Simulation summary

ωB97M-V//ωB97X-D3(BJ) gives the product complex of the gas-phase ligand exchange Ir(Me-amd)(CO)2 + AlH3 → IrH(CO)2 + AlH2(Me-amd) (singlet; Me-amd: N,N'-dimethylacetamidinate) (remark: not checked against measurements) a ΔH_298 with respect to the isolated reactants of -214.4 kJ/mol.
ωB97M-V//ωB97X-D3(BJ) predicts that the product complex of the gas-phase silylation HfF4 + Si2Cl6 → Hf(SiCl3)F3 + SiCl3F (singlet) (remark: not checked against measurements) has a ΔH_298 with respect to the isolated reactants of 26.6 kJ/mol.